Computed values

NbKTe₂ in P6̄m2 was studied in r2SCAN with spin-orbit coupling, where its spin splitting at the bottom of the conduction band with the r2SCAN meta-GGA equals 23 meV, its r²SCAN spin-splitting energy ΔE at the VBM equals 177 meV and its valley splitting at the valence band maximum (r2SCAN) equals 177 meV.